According to r2SCAN, Sc4Ga2O [I4/mmm] has a shear elastic modulus of 60 GPa and a modulus of elasticity in tension of 149 GPa.
According to r2SCAN, YScSb [No. 129] has a shear elastic modulus of 47 GPa and a modulus of elasticity in tension of 116 GPa.
According to r2SCAN, NaTiTaSi2O8(SO4) [Cc] has a shear elastic modulus of 52 GPa and a modulus of elasticity in tension of 132 GPa.
At the r2SCAN level, AcCdIn2 [Pnma] shows a shear elastic modulus of 26 GPa and a modulus of elasticity in tension of 68 GPa.
At the r2SCAN level, Zr3Ni2Ge3 [No. 63] shows a shear elastic modulus of 86 GPa and a modulus of elasticity in tension of 219 GPa.
At the r2SCAN level, TbNiSi2 [No. 63] shows a shear elastic modulus of 74 GPa and a modulus of elasticity in tension of 188 GPa.
According to r2SCAN+rVV10, Sc2InS [No. 166] has a shear elastic modulus of 48 GPa and a modulus of elasticity in tension of 120 GPa.
At the r2SCAN level, BaCu8Si4 [No. 140] shows a shear elastic modulus of 76 GPa and a modulus of elasticity in tension of 189 GPa.